Calculated properties

## Ga substituting for Si on the film side of the interface between Si and amorphous Ti0.33Si0.67 (sample 4, site 1, 4-fold coordinated by Si)
r2SCAN (our DFT code, on VASP's structure) results
segregation energy from the bulk: -0.88 eV
shift of the electron barrier: 0.260 eV